Calculated properties

| crystal | symmetry | case | functional | electronic density of states near the Fermi level (within about 0.4 eV) [states/eV per atom] |
|---|---|---|---|---|
| Ca4Pd3Sb8 | P-4m2 | - | DFT-LDA | 0.617 |
| Ca2BN | C2/m | neutral Ca interstitial, 24-atom cell | AM05 | 0.379 |
| CaNi₂In₂ | I4/mmm, No. 139 | neutral calcium on the nickel site, calculated in a cell of 25 atoms | WC | 0.641 |
| VW₂Si₆ | I4/mmm, No. 139 | - | SCAN+rVV10 | 0.245 |
| Au₂Ag₂SnBi | I4mm, No. 107 | neutral gold on the bismuth site, calculated in a cell of 30 atoms | HSE03 | 0.317 |
| famatinite-type Cu₃AsSe₄ | - | - | DFT (PBEsol) | 0.401 |
| Sn₅Ge₂Si₅ | P3m1, No. 156 | - | SCAN+rVV10 | 0.087 |
| RhHg₂ | P4/mmm, No. 123 | neutral mercury vacancy, calculated in a cell of 24 atoms | r²SCAN+SOC | 0.473 |